Simulation summary

1. Co7Ni2Cu (P3m1), -1.2% uniaxial strain along [0001]: CHGNet 0.3.0 (machine-learned potential) energy relative to the unstrained cell 0.908 meV/atom, uniaxial stress, positive in tension -2.207 GPa